Within HSE06 on r²SCAN geometries, a Zn atom (bonded to 5 O at 1.96 to 2.23 Å) in a-In–Ga–Zn–O with cation ratio In:Ga:Zn = 2:2:1 (defect-free, quenched sample 3) (remark: such values missed their lab check; a learned potential made the glass) is found to have a ⁶⁷Zn quadrupole coupling C_Q (eQV_zz/h) of -14.0 MHz.
the gas-phase dissociative electron attachment e⁻ + AlMe2Ph → AlMePh + CH3⁻ was studied in B2GP-PLYP-D3(BJ)//ωB97X-D3(BJ) (remark: not checked against measurements), where its reaction threshold energy from thermochemistry at 0 K equals 3.54 eV.
The reaction Si-CH3 + NH3 → Si-NH2 + CH4 of one molecule with one Si-CH3 bond in amorphous hydrogenated silicon carbonitride (a-SiCN:H) containing 39 at.% hydrogen (Si36N22C28H54 model) (at one 1.87 Å bond picked as typical, with the attacked Si bonded to 2 N and 2 C, and the leaving C to 3 H and 1 Si at angles of 107°, 111° and 115° to the bond) was studied in r²SCAN+rVV10 (remark: the glass is a bond-switching model), where its ZPE correction to the barrier measured from the separated reactants (free gas and empty glass) equals -0.03 eV and its reaction zero-point correction ΔZPE (vs. free gas and empty glass, by-product outgassed) equals -0.01 eV.
Within r2SCAN, V_GaH_2 near the interface of amorphous SiO2 on amorphous InGaZnO4 (2.6 Å into the amorphous InGaZnO4 from interface 1) (remark: one site in one model; shallow levels aren't counted; includes a wider rearrangement of the stack) is found to have a stable charge state at the a-InGaZnO4 VBM of 1 e and a thermodynamically stable charge state for EF at the a-InGaZnO4 CBM of -1 e.
SiH2CH3* → CH3* + SiH2* on Ni/Si-terminated NiSi(111) was studied in harmonic transition-state theory on RPBE//rev-vdW-DF2, where its log₁₀ of the forward rate constant kf (s⁻¹) at 200 °C equals 1.4, its log₁₀ of the forward rate constant kf (s⁻¹) at 300 °C equals 3.3, its log₁₀ of the forward rate constant kf (s⁻¹) at 400 °C equals 4.6 and its 300 °C reverse rate constant per site at unit coverages, log10(k/s⁻¹) equals 0.3.
A Si atom (in C4H12NSi; bonded to 2 H and N, and to Co of the surface) of reacted SiH3(NEt2) (split into C4H12NSi (on Co and Si) and H (on Co and Si)) on bare CoSi2(111), ending in a Si-Co-Si trilayer (coverage 0.91 per nm²) was studied in RPBE ΔSCF on r²SCAN+rVV10 geometries (remark: its lab check passed, but had no case like this; other products may be lower), where its BE(Si 2p3/2) relative to the Fermi edge with single-line experimental calibration equals 100.18 eV and its Si 2p3/2 core-level shift with respect to the substrate line equals 0.68 eV.
Within r²SCAN ΔSCF on r²SCAN+rVV10 geometries, an O atom (bonded to C, and to Ge of the surface) of intact adsorbed HCOOH on bare (100)-oriented germanium surface with asymmetric dimers in a primitive (2×2) pattern (coverage 0.78 per nm²) (remark: less sure, as electrons probably drifted into a level that the hole pulls down) is found to have an O 1s core-level binding energy (CLBE, from the surface's pre-adsorption vacuum level, aligned to one measured peak) of 538.00 eV.
Within LAK on r²SCAN geometries, an O atom (bonded to 3 In; 1.88 Å from the defect) at interstitial H (charge -1; as a hydroxyl; nearest metals In at 2.5 Å, Zn at 2.6 Å, Ga at 2.6 Å, In at 2.6 Å and In at 3.0 Å) in a-In–Ga–Zn–O with cation ratio In:Ga:Zn = 2:1:1 (remark: such values missed their lab check; a learned potential made the glass; it may ionize in a larger cell; metals trap two of the electrons, and in HSE06 such forms are almost never as stable as charge +1; includes a lasting rearrangement of the glass) is found to have a C_Q(¹⁷O) of 4.38 MHz.
the short-circuited Ag/PbZr0.5Ti0.5O3/Ag heterostructure (tetragonal P4mm film, all layers (001)-oriented) (17 cation planes thick, ending in PbO, ordered alloy, fcc Ag strained to fit the film, single domain, planes counted from the interface that the polarization points away from) was studied in r²SCAN+rVV10 (remark: not checked against measurements; an interface reacted), where its layer-averaged cation Bader charge (cation layer 1) equals 1.30 e, its layer-averaged cation Bader charge (cation layer 2) equals 2.44 e, its layer-averaged cation Bader charge (cation layer 3) equals 1.40 e, its layer-averaged cation Bader charge (cation layer 4) equals 2.46 e, its layer-averaged cation Bader charge (cation layer 5) equals 1.40 e and its layer-averaged cation Bader charge (cation layer 6) equals 2.46 e.
HCl precursor or reactant on an unpassivated β-Ga2O3(010) surface (coverage 0.73 per nm², intact) was studied in RPA@PBEsol//r²SCAN+rVV10 (remark: not checked against measurements; the surface is metastable, as it has a lower form; at best metastable, as a reacted form is lower in r2SCAN+rVV10), where its binding energy to the surface (negative if bound) equals -0.22 eV.
α-PbO2-type TiO2 with 1 Pb for Ti and 2 Ta for Ti in 8 formula units (lowest arrangement found, stress-free) was studied in HSE06 on r²SCAN+rVV10 geometries (remark: the same calculation in r2SCAN+rVV10 missed its lab check; the α-PbO2-type cell is partly reconstructed; these methods wrongly put other TiO2 phases below rutile; the α-PbO2-type cell's phonons weren't tested), where its energy relative to rutile equals -43.2 meV per formula unit.
the Ta-decorated (11-23)[1-100] symmetric tilt grain boundary in hcp Ru (substituting for Ru, 3.63 solute atoms per nm²) was studied in LAK + Landauer transport (remark: the same calculation in r2SCAN missed its lab check on pure metals' clean boundaries; may not be converged), where its ΔγGB (specific resistance change from the clean GB) equals 0.043 fΩ m², its area-specific resistance equals 0.700 fΩ m², its average electron reflection coefficient equals 55.0 % and its areal Landauer conductance equals 0.7856 ×10¹⁵ S/m².
An H atom (neighbours Zn at 1.68 Å (which has 3 O), Zn at 1.77 Å (3 O); nearest O at 2.67 and 2.90 Å) at an O vacancy holding two H (charge +2; as one H on metal and a hydroxyl; the missing O was bonded to 4 Zn; nearest metals Zn at 2.1 Å, Zn at 2.2 Å, Zn at 2.3 Å, Zn at 2.8 Å and Zn at 3.7 Å) in a-GaZnO (Ga:Zn = 1:5) was studied in r2SCAN (remark: such values missed their lab check, which had only other elements; a learned potential made the glass), where its ²H quadrupole coupling constant C_Q equals 0.044 MHz and its EFG asymmetry parameter η equals 0.66.
Within DD-r²SCAN, the magnesium–tin complex (Mg_Si–Sn_Si) in α-quartz SiO2 (net spin 1 μB at charge +1 and 0 μB at charge 0) (remark: it has rearranged away from the named sites; the same atoms are lower as another defect; such barriers missed their lab check, and real ones can be far lower) is found to have a Marcus barrier for hole capture in charge state 0 of 0.16 eV.
The reaction Si-C + H2O → Si-OH + H-C of one molecule with one Si-C bond in amorphous SiBCN with 8 at.% H (Si28B24N54C8H10 model) (at one 1.93 Å bond picked for a low transition state, with the attacked Si bonded to 3 N and 1 C, and the leaving C to 2 B and 2 Si at angles of 95°, 112° and 129° to the bond, at the transition state) was studied in r²SCAN+rVV10 (remark: the glass is a bond-switching model; other bonds change too; a higher saddle may lie on the way), where its q_Bader(attacked Si) equals 3.10 e, its net Bader charge on the departing C equals -2.46 e, its Bader charge of the molecule-derived O equals -1.47 e and its partial charge (Bader) on the transferred H equals 0.61 e.
the gas-phase dissociation SiMe2(SH)⁺ → SiMe(SH) + CH3⁺ was studied in ωB97M-V//ωB97X-D3(BJ) (remark: not checked against measurements), where its reaction energy for dissociation at 0 K equals 5.70 eV.
Within transition-state theory on r²SCAN+rVV10, the reaction Ru(tmm)(CO)3 → Ru(tmm)(CO)2* + CO* (Ru(tmm)(CO)3 = tricarbonyl(trimethylenemethane)ruthenium) at a full inhibitor layer of acetylacetone (enol) (bound by Hacac → C5H7O2* + ½ H2; 2.4 per nm²), less one molecule per cell, on Pt (111), bare (1.67 nm² cell, gas at 10 Pa) (remark: not checked against measurements; the product can fall back, so it assumes a further step that takes 1 s; with estimated vibrations) is found to have a log10 of the net turnover frequency in s⁻¹ at 150 °C, neglecting competing reactions of -1.3, a log10 of the net turnover frequency in s⁻¹ at 250 °C, neglecting competing reactions of -0.8 and a log10 of the net turnover frequency in s⁻¹ at 350 °C, neglecting competing reactions of -0.4.
the product complex of the gas-phase protolysis Rh(C2H4)2Cp + N2H4 → Rh(NH2NH)(C2H4)2 + CpH (singlet) was studied in PBE0-D3(BJ)//ωB97X-D3(BJ) (remark: not checked against measurements), where its H(298 K) − ΣH(free reactants, 298 K) equals 66.1 kJ mol⁻¹.
Within scalar-relativistic ωB97M-V, a pair of neutral K and Re atoms in vacuum (lowest electronic state found, relative to the separate atoms) (remark: not checked against measurements; lacks spin-orbit coupling, which matters here) is found to have an interaction energy ΔE_int at 1 Å of 144.0 eV, an interaction energy ΔE_int at 1.1 Å of 92.80 eV, an interaction energy ΔE_int at 1.2 Å of 61.22 eV, an interaction energy ΔE_int at 1.3 Å of 41.08 eV, an interaction energy ΔE_int at 1.4 Å of 27.59 eV and an interaction energy ΔE_int at 1.5 Å of 18.42 eV.
Within PBEsol ΔSCF on r²SCAN+rVV10 geometries, a Ti atom (bonded to 4 Cl, and to O of the surface) of intact adsorbed TiCl4 on amorphous Al2O3 with 7.2 F per nm² (coverage 0.90 per nm²) (remark: its lab check passed, but had no case like this; one small patch, and a learned potential made the glass; the surface is metastable, as it has a lower form; partly dissociated, with a bond stretched by over 18%; its calibration, in a metal, may not carry over; a bond of the surface opens; less sure, as electrons probably drifted into a level that the hole pulls down; less sure for a transition metal in a compound) is found to have a Ti 2p3/2 core-level binding energy (CLBE, from the surface's pre-adsorption vacuum level, aligned to one measured peak) of 463.81 eV.
wurtzite AlN with Mg on 16.7% of the cation sites and Ta on 8.33% of the cation sites ((0001) film at 0% biaxial strain, one quasi-random Al36Mg8Ta4N48 cell) was studied in LDA (remark: the same calculation in r2SCAN+rVV10 missed its lab check), where its high-frequency relative permittivity ε∞ perpendicular to c equals 4.91 and its high-frequency dielectric constant parallel to the c axis equals 5.21.
An interstitial rhodium atom (Rh_i) in beta-Si3N4 (P6_3/m) (in its lowest form at each charge) was studied in HSE06 (remark: the supercell may bias an open shell's anisotropy; it may have changed its form; not checked against measurements), where its Fermi level above EV at which the stable charge state changes between +1 and 0, for the lowest-energy defect orientation at -1% strain under uniaxial stress along [100] equals 3.055 eV.
Within rev-vdW-DF2//r²SCAN+rVV10, the etch step *Re + *Br → ReBr(g) (the Re is an adatom, and takes Br from the terrace) on Re(0001) with its terrace covered by 1.0 Br per nm² (1.05 nm² cell) (remark: not checked against measurements; the open-shell product is less sure) is found to have a reaction energy to the separated products of 7.18 eV, a desorption energy (E_des) of the gas-phase product of 6.83 eV and a negative of the adsorption energy of the gaseous product in its most stable adsorbed form found of 7.26 eV.
the aqueous cleavage of the Si-C bond of Si(CH2SiH3)(OH)2-CH2SiH3 (a cluster model of SiC or SiCO) by F⁻ (3 further explicit waters, etchant at 1 mol/L, associative path) was studied in r²SCAN-D4/SMD//B3LYP-D4 (remark: this method missed its lab check), where its effective activation Gibbs energy at 25 °C (maximum rise above the lowest preceding minimum, reactants included) equals 134.3 kJ mol⁻¹ and its log10 k (Eyring, per bond, k in s⁻¹, 25 °C, 1 M etchant) equals -10.7.